First-principles data

At the DFT-r2SCAN level, RhAl (rhodium aluminide) (Pm-3m) (stretched along [100], otherwise unconstrained) (remark: past the first instability in r2SCAN) shows a transverse strain perpendicular to the loading direction and to [010] at 42.5% tensile strain of -9.8 %, a transverse strain perpendicular to the loading direction and to [010] at 45% tensile strain of -10.1 %, a transverse strain perpendicular to the loading direction and to [010] at 47.5% tensile strain of -10.3 %, a transverse strain perpendicular to the loading direction and to [010] at 50% tensile strain of -10.6 %, a transverse strain perpendicular to the loading direction and to [010] at 52.5% tensile strain of -10.8 % and a transverse strain perpendicular to the loading direction and to [010] at 55% tensile strain of -11.0 %.
At the DFT-r2SCAN level, an ordered alloy with Pt on 1 of 16 Ru sites in Ru (P63/mmc) (neutral Ru15Pt cell of symmetry P-6m2, in tension along [0001], other stresses relaxed) shows a transverse strain along [2-1-10] at 1% tensile strain of -0.2 %, a transverse strain along [2-1-10] at 2.5% tensile strain of -0.5 %, a transverse strain along [2-1-10] at 5% tensile strain of -1.0 %, a transverse strain along [2-1-10] at 7.5% tensile strain of -1.4 %, a transverse strain along [2-1-10] at 8.8% tensile strain of -1.6 % and a transverse strain along [2-1-10] at 10% tensile strain of -1.8 %.
At the DFT-r2SCAN level, RuO2 (ruthenium(IV) oxide) (P42/mnm) (rutile-type, pulled along [100] with all other stress components at zero) (remark: run without spin, though a magnetic state lies lower at the highest stress) shows a transverse strain perpendicular to the loading direction and to [010] at 15% tensile strain of -1.3 %.
At the DFT-r2SCAN level, PtAl2 (Fm-3m) (fluorite-type structure, in compression along [100], other stresses relaxed) shows a transverse strain ε⊥ orthogonal to [010] and the load under an applied compressive strain of 0.8% of 0.3 %, a transverse strain ε⊥ orthogonal to [010] and the load under an applied compressive strain of 2% of 0.8 %, a transverse strain ε⊥ orthogonal to [010] and the load under an applied compressive strain of 4% of 1.5 %, a transverse strain ε⊥ orthogonal to [010] and the load under an applied compressive strain of 6% of 2.3 %, a transverse strain ε⊥ orthogonal to [010] and the load under an applied compressive strain of 8% of 3.0 % and a transverse strain ε⊥ orthogonal to [010] and the load under an applied compressive strain of 10% of 3.8 %.
At the DFT-r2SCAN level, an ordered alloy with Si on 1 of 8 N sites in TiN (Fm-3m) (neutral Ti8N7Si cell of symmetry Fm-3m, in tension along [100], other stresses relaxed) shows a transverse strain along [010] at 15% tensile strain of -2.2 %, a transverse strain along [010] at 17.5% tensile strain of -2.5 % and a transverse strain along [010] at 20% tensile strain of -2.7 %.
According to DFT-r2SCAN, CoAl (Pm-3m) (in compression along [100], other stresses relaxed) (remark: run without spin, though a magnetic state lies lower at the highest stress; past the first instability in r2SCAN) has a transverse strain ε⊥ orthogonal to [010] and the load under an applied compressive strain of 8% of 2.2 %, a transverse strain ε⊥ orthogonal to [010] and the load under an applied compressive strain of 10% of 2.9 %, a transverse strain ε⊥ orthogonal to [010] and the load under an applied compressive strain of 12% of 3.5 %, a transverse strain ε⊥ orthogonal to [010] and the load under an applied compressive strain of 14% of 4.2 %, a transverse strain ε⊥ orthogonal to [010] and the load under an applied compressive strain of 16% of 5.0 % and a transverse strain ε⊥ orthogonal to [010] and the load under an applied compressive strain of 18% of 5.8 %.
At the DFT-r2SCAN level, BaF2 (barium fluoride) (Fm-3m) (CaF2-type, under uniaxial tensile stress along [100]) shows a transverse strain perpendicular to the loading direction and to [010] at 15% tensile strain of -4.2 %.
According to DFT-r2SCAN, RuSi (ruthenium monosilicide) (Pm-3m) (stretched along [221], otherwise unconstrained) (remark: past the first instability in r2SCAN) has a transverse strain along [1-10] at 7.5% tensile strain of -2.7 %, a transverse strain along [1-10] at 10% tensile strain of -3.3 %, a transverse strain along [1-10] at 12.5% tensile strain of -3.9 %, a transverse strain along [1-10] at 15% tensile strain of -4.3 %, a transverse strain along [1-10] at 17.5% tensile strain of -4.9 % and a transverse strain along [1-10] at 20% tensile strain of -5.4 %.